r²SCAN run on tetragonal LiZr3Ir4 [I4/mmm, #139] finished: states at the Fermi level = 0.34 per eV per atom